Simulation summary

formula, symmetry, case, method, remark, surface energy γ [J m⁻²], lab value
Sc3Tc, P63/mmc, (11-22) surface, r²SCAN+rVV10, perhaps lowered by a distortion, 1.4, -
NbGeH, P-6m2, (11-22) surface, r²SCAN, -, 2.1, -
Au2Si2Tb(102) slab, "I4/mmm, #139", -, r²SCAN, -, 1.0, -
As4HgIn4Se(0001) slab, "R3m, #160", -, r²SCAN+rVV10, -, 0.7, -
Hf2Pd3Hg, P4mm, (112) surface, r²SCAN, -, 1.8, -
AsP4Y(100) slab, "P21/m, #11", -, r²SCAN, -, 0.7, -
Cd5Se8Tl2(301) slab, "I-4m2, #119", -, r²SCAN+rVV10, may be polar, 0.5, -
GePd5(20-3) slab, "C2/m, #12", -, r²SCAN, -, 1.5, -
B3CoV(151) slab, "Cmcm, #63", without spin polarization, r²SCAN, -, 2.7, -
BMo4Zr9(10-10) slab, "P63/mmc, #194", -, r²SCAN, -, 2.0, -
Ir2Mn(111) slab, "Cm, #8", -, r²SCAN+rVV10, -, 2.8, -
O8SnZr3(101) slab, "Fmm2, #42", -, r²SCAN+rVV10, -, 1.5, -
beta-B2O3(110) slab, -, -, r²SCAN, -, 0.6, B2O3 (phase not stated): mean surface energy = 0.096 J/m² (solid)
As4CdMgSn2(110) slab, "I-4, #82", -, r²SCAN+rVV10, -, 0.7, -
FeMgO10Ti4(010) slab, "Amm2, #38", -, r²SCAN, -, 1.0, -
COSc2(10-14) slab, "R-3m, #166", -, r²SCAN+rVV10, -, 1.5, -